Simulation summary

According to optB86b-vdW, a (001) film of AuSn4 (about 10 Å thick) has a density of states N(E) averaged over approximately EF ± 0.2 eV of 0.460 states/eV per atom.

According to HISS, the (10-10) facet of Co-Pt compound CoPt2 (P-62m) (film thickness 12.6 Å) has a density of states N(E) averaged over approximately EF ± 0.2 eV of 0.276 states/eV per atom, a spin polarization near the Fermi level of -26.00 % and a highest spin magnetic moment among all atomic sites of 2.567 μB.

At the GAM level, the (110) surface of WPd3Cu2 (P4/mmm) (7.8 Å film) (remark: doubtful) shows a density of states N(E) averaged over approximately EF ± 0.2 eV of 0.696 states/eV per atom.

According to LDA, the (11-20) surface of La3Bi2S (P-3m1) (8.9 Å film) has a density of states N(E) averaged over approximately EF ± 0.2 eV of 0.435 states/eV per atom.

At the HISS level, a (100) slab of Mg-La-Zn compound Mg2LaZn2 (thickness: approx. 9 Å, indexing: ordered cell, substitution: Y for outermost La) shows a density of states N(E) averaged over approximately EF ± 0.2 eV of 0.538 states/eV per atom.

According to r2SCAN+D3(BJ)+SOC, AgAl (C2/m) has a density of states N(E) averaged over approximately EF ± 0.2 eV of 0.253 states/eV per atom.

At the LDA level, the (001) surface of HfPdAu2 (Pmmn) (15.0 Å film) shows a density of states N(E) averaged over approximately EF ± 0.2 eV of 0.509 states/eV per atom.

According to vdW-DF3-opt1, the (11-20) surface of MgScCu2Ga2 (P-3m1) (6.4 Å film) has a density of states N(E) averaged over approximately EF ± 0.2 eV of 0.661 states/eV per atom.